{"formula": "V₂IBr₃", "sg": "C2/m", "xc": "r2SCAN+U+rVV10 shifted to the HSE06 gap", "onset of direct absorption at 1 per μm [eV]": 4.01, "calculated onset above band gap [eV]": 0.16, "onset of direct absorption at 10 per μm [eV]": 5.32, "direct absorption at 589 nm [per μm]": 0.00, "efficiency of an ideal solar cell 0.5 μm thick by direct absorption [%]": 0.0}
{"formula": "HfZrRu₂", "sg": "Fm3̄m", "xc": "r2SCAN meta-GGA", "elastic constant (C11) [GPa]": 388, "elastic constant (C12) [GPa]": 108, "elastic constant (C44) [GPa]": 78.5}
{"formula": "C₅H₈N₄O₆", "sg": "P1̄", "xc": "r2SCAN+rVV10", "mean Bader charge (C) [e]": 0.93, "mean Bader charge (H) [e]": 0.49, "mean Bader charge (O) [e]": -0.91, "mean Bader charge (N) [e]": -0.76}
{"formula": "Mg₂RhAu", "sg": "P4/mmm", "xc": "r2SCAN meta-GGA", "bulk modulus [GPa]": 111}
{"formula": "CoFe₂Br₈", "sg": "C2/m", "xc": "r2SCAN+U+rVV10 shifted to the HSE06 gap", "refractive index at long wavelengths": 2.04, "electronic permittivity": 4.18, "refractive index at 589 nm": 2.20, "birefringence at long wavelengths": 0.180, "birefringence at 589 nm": 0.274, "Abbe number": 6.4}
{"formula": "Ti₂RhCu", "sg": "I4/mmm", "xc": "r2SCAN meta-GGA", "site moments (Ti) [μB]": 0.13, "site moments (Rh) [μB]": -0.05}
{"formula": "SrYMnS₄", "sg": "P1̄", "xc": "r2SCAN meta-GGA", "shear modulus [GPa]": 26.7, "Young's modulus [GPa]": 66.4, "Poisson ratio": 0.24, "density [g/cm³]": 3.65, "hydrostatic bulk modulus [GPa]": 41.4, "universal anisotropy index": 0.71}
{"formula": "Ba₂GeBiAs", "sg": "P2₁/m", "xc": "r2SCAN+rVV10", "elastic constant (C11) [GPa]": 30.8, "elastic constant (C12) [GPa]": 20.5, "elastic constant (C13) [GPa]": 16.5, "elastic constant (C22) [GPa]": 47.7, "elastic constant (C23) [GPa]": 30.7, "elastic constant (C33) [GPa]": 49.3}
{"formula": "Ca2RhB", "sg": "R3m", "xc": "r2SCAN+rVV10", "plasma frequency [eV]": 4.42, "rms Fermi velocity [×10⁵ m/s]": 5.57, "resistivity times mean free path [×10⁻¹⁶ Ω m²]": 15.0, "lowest plasma frequency [eV]": 2.49, "highest plasma frequency [eV]": 5.11, "resistivity times mean free path along best axis [×10⁻¹⁶ Ω m²]": 11.6}
{"formula": "La₂RuIn₃", "sg": "P6₃/mmc", "xc": "r2SCAN meta-GGA", "reflectance (450 nm) [%]": 55, "reflectance (550 nm) [%]": 57, "reflectance (633 nm) [%]": 54, "reflectance (650 nm) [%]": 53}
{"formula": "Na₂Ca₃I₈", "sg": "C2/m", "xc": "r2SCAN+rVV10", "field gradient Vzz (Na) [×10²¹ V/m²]": 0.22, "field gradient's asymmetry (Na)": 0.11, "quadrupole coupling size (Na) [MHz]": 0.548, "highest NQR line (Na) [MHz]": 0.275}
{"formula": "CuCrZrS₄", "sg": "P2/m", "xc": "r2SCAN meta-GGA", "energy above hull [meV/atom]": 75, "cohesive energy [eV/atom]": 4.72, "density [g/cm³]": 4.34}